When kappa-Zr₉Mo₄O₃ is calculated with r²SCAN, the states at the Fermi level per eV per atom of its element (Zr 4d) is 0.73, the states at the Fermi level per eV per atom of its element (Mo 4d) is 0.53 and the states at the Fermi level per eV per atom of its element (O 2p) is 0.044.

We ran r²SCAN on MnRuGe [P-62m] and found that its states at the Fermi level per eV per atom of its element (Mn 3d) is 0.19, its states at the Fermi level per eV per atom of its element (Ru 4d) is 0.49, its states at the Fermi level per eV per atom of its element (Ge 4s) is 0.044 and its states at the Fermi level per eV per atom of its element (Ge 4p) is 0.18.

We ran r²SCAN on Sr₃Pd₄Sn₂ [No. 12] and found that its states at the Fermi level per eV per atom of its element (Sr 4d) is 0.39, its states at the Fermi level per eV per atom of its element (Pd 4d) is 0.29, its states at the Fermi level per eV per atom of its element (Sn 5s) is 0.038 and its states at the Fermi level per eV per atom of its element (Sn 5p) is 0.93.

When Ca₂Ni₃PtP₄ [No. 115] is calculated with r²SCAN, the states at the Fermi level per eV per atom of its element (Ca 3d) is 0.20, the states at the Fermi level per eV per atom of its element (Ni 3d) is 0.65, the states at the Fermi level per eV per atom of its element (Pt 5d) is 0.58 and the states at the Fermi level per eV per atom of its element (P 3p) is 0.34.

When MnCu₂Zn₈ [No. 2] is calculated with r²SCAN, the states at the Fermi level per eV per atom of its element (Mn 3d) is 0.71, the states at the Fermi level per eV per atom of its element (Cu 3d) is 0.069 and the states at the Fermi level per eV per atom of its element (Zn 3d) is 0.008.

When NiPtSi₂ [No. 11] is calculated with r²SCAN, the states at the Fermi level per eV per atom of its element (Ni 3d) is 0.50, the states at the Fermi level per eV per atom of its element (Pt 5d) is 0.16 and the states at the Fermi level per eV per atom of its element (Si 3p) is 0.23.

When Y4Ni2GaGe4 [C2/m] is calculated with r²SCAN, the states at the Fermi level per eV per atom of its element (Y 4d) is 0.39, the states at the Fermi level per eV per atom of its element (Ni 3d) is 0.41, the states at the Fermi level per eV per atom of its element (Ga 4s) is 0.019, the states at the Fermi level per eV per atom of its element (Ga 4p) is 0.20, the states at the Fermi level per eV per atom of its element (Ge 4s) is 0.014 and the states at the Fermi level per eV per atom of its element (Ge 4p) is 0.18.

When ScNiPtAl [No. 216] is calculated with r²SCAN, the states at the Fermi level per eV per atom of its element (Sc 3d) is 0.32, the states at the Fermi level per eV per atom of its element (Ni 3d) is 0.43, the states at the Fermi level per eV per atom of its element (Pt 5d) is 0.20 and the states at the Fermi level per eV per atom of its element (Al 3p) is 0.24.